When randomly placed Rh atoms on Ni sites in NiSi (space group Pnma) (3.1 per 100 lattice sites, or 6% of the Ni sites) is calculated with PBEsol, the typical distance from Rh to the nearest Rh is 4.14 Å, the typical distance from Rh to the nearest Ni is 2.69 Å, the typical distance from Rh to the nearest Si is 2.32 Å, the typical distance from Ni to the nearest Ni is 2.66 Å, the typical distance from Ni to the nearest Si is 2.27 Å and the typical distance from Si to the nearest Si is 2.64 Å.